Computed values

* LaPtGa (Pnma): r2SCAN percent expansion of the a axis for 1% volume expansion 0.46, Δb/b (%) per 1% ΔV/V 0.23, per cent change in c-axis length for a unit-cell volume change of 1 per cent 0.31
* InAlP2 (I-42d): r2SCAN percent expansion of the a axis for 1% volume expansion 0.34, per cent change in c-axis length for a unit-cell volume change of 1 per cent 0.33
* chalcopyrite LiInTe2 (I-42d): r²SCAN+rVV10 percent expansion of the a axis for 1% volume expansion 0.40, per cent change in c-axis length for a unit-cell volume change of 1 per cent 0.20
* Hf3Nb2Ga3 (P63/mcm): r2SCAN percent expansion of the a axis for 1% volume expansion 0.32, per cent change in c-axis length for a unit-cell volume change of 1 per cent 0.36
* BaY2S4 (Pnma): r²SCAN+rVV10 percent expansion of the a axis for 1% volume expansion 0.43, Δb/b (%) per 1% ΔV/V 0.28, per cent change in c-axis length for a unit-cell volume change of 1 per cent 0.29
* strontium vanadate fluorapatite (Sr5V3O12F): r2SCAN percent expansion of the a axis for 1% volume expansion 0.39, per cent change in c-axis length for a unit-cell volume change of 1 per cent 0.23
* Cd2TeSe (P-4m2): r²SCAN+rVV10 percent expansion of the a axis for 1% volume expansion 0.32, per cent change in c-axis length for a unit-cell volume change of 1 per cent 0.35
* delafossite copper(I) gallium oxide (R-3m): r2SCAN percent expansion of the a axis for 1% volume expansion 0.43, per cent change in c-axis length for a unit-cell volume change of 1 per cent 0.15
* ScNiAl2 (Cmcm): r2SCAN percent expansion of the a axis for 1% volume expansion 0.26, Δb/b (%) per 1% ΔV/V 0.39, per cent change in c-axis length for a unit-cell volume change of 1 per cent 0.35
* Gd2MoO6 (C2/c): r2SCAN percent expansion of the a axis for 1% volume expansion 0.40, Δb/b (%) per 1% ΔV/V 0.36, per cent change in c-axis length for a unit-cell volume change of 1 per cent 0.31
* Fe3Al2B2 (Cmmm): r2SCAN percent expansion of the a axis for 1% volume expansion 0.26, Δb/b (%) per 1% ΔV/V 0.48, per cent change in c-axis length for a unit-cell volume change of 1 per cent 0.25
* Sr2CuO2Br (R-3m): r2SCAN percent expansion of the a axis for 1% volume expansion 0.31, per cent change in c-axis length for a unit-cell volume change of 1 per cent 0.37
* ordered NiGe0.75Si0.25 (P21/m): r2SCAN percent expansion of the a axis for 1% volume expansion 0.23, Δb/b (%) per 1% ΔV/V 0.34, per cent change in c-axis length for a unit-cell volume change of 1 per cent 0.43
* Be2Si2As3P (C2): r2SCAN percent expansion of the a axis for 1% volume expansion 0.33, Δb/b (%) per 1% ΔV/V 0.33, per cent change in c-axis length for a unit-cell volume change of 1 per cent 0.34
* Rb2TeSe2 (Cmc21): r²SCAN+rVV10 percent expansion of the a axis for 1% volume expansion 0.29, Δb/b (%) per 1% ΔV/V 0.35, per cent change in c-axis length for a unit-cell volume change of 1 per cent 0.37
* SmRu2 (P63/mmc): r2SCAN percent expansion of the a axis for 1% volume expansion 0.31, per cent change in c-axis length for a unit-cell volume change of 1 per cent 0.39
* LaAgSb2 (P4/nmm): r²SCAN+rVV10 percent expansion of the a axis for 1% volume expansion 0.25, per cent change in c-axis length for a unit-cell volume change of 1 per cent 0.51
* MnCo6Al5 (Cmmm): r2SCAN percent expansion of the a axis for 1% volume expansion 0.35, Δb/b (%) per 1% ΔV/V 0.35, per cent change in c-axis length for a unit-cell volume change of 1 per cent 0.30
* DyIrSi (Pnma): r2SCAN percent expansion of the a axis for 1% volume expansion 0.31, Δb/b (%) per 1% ΔV/V 0.30, per cent change in c-axis length for a unit-cell volume change of 1 per cent 0.40
* CaCuO2 (Cmmm): r2SCAN percent expansion of the a axis for 1% volume expansion 0.23, Δb/b (%) per 1% ΔV/V 0.24, per cent change in c-axis length for a unit-cell volume change of 1 per cent 0.54
* Sn5S6 (C2/m): r²SCAN+rVV10 percent expansion of the a axis for 1% volume expansion 0.40, Δb/b (%) per 1% ΔV/V 0.20, per cent change in c-axis length for a unit-cell volume change of 1 per cent 0.34
* HfAu3 (Pmmn): r2SCAN percent expansion of the a axis for 1% volume expansion 0.33, Δb/b (%) per 1% ΔV/V 0.43, per cent change in c-axis length for a unit-cell volume change of 1 per cent 0.24
* Al2TeSe2 (I41md): r²SCAN+rVV10 percent expansion of the a axis for 1% volume expansion 0.29, per cent change in c-axis length for a unit-cell volume change of 1 per cent 0.42
* AgCO2 (P21/c): r2SCAN percent expansion of the a axis for 1% volume expansion 1.07, Δb/b (%) per 1% ΔV/V -0.29, per cent change in c-axis length for a unit-cell volume change of 1 per cent 0.37